Computed values

α-cristobalite SiO2(101) with 4.9 Q³ silanols/nm², surface O atom (bonded to Si, and to Si of the adsorbate; 0.4 Å below the adsorbate-free surface's top heavy atom) beside the adsorbed product of the step O-SiMe3* + H → O-SiMe2(CH2)* + H2 (earlier: SiMe3(NMe2) binds at O-H and loses NMe2 as HNMe2), coverage 0.61 × 10¹⁴ cm⁻²; HSE06 ΔSCF on r2SCAN+rVV10 geometries (remark: its lab check passed, but had no case like this; the product may have lower forms); core-level O 1s binding energy (from the vacuum level of the adsorbate-free surface, calibrated to one measured line) 537.44 eV; core-level O 1s binding-energy shift (relative to the substrate's own line) -0.52 eV